Computed values

| Compound | Symmetry | System | Theory | Calculated bandgap [eV] |
|---|---|---|---|---|
| Cr2ZrTiN4 | C2/m | spins parallel | HSE06 | 0.00 |
| CePd2Al3In5 | Cm | -1.5% biaxial strain in the (100) plane | r²SCAN | 0.00 |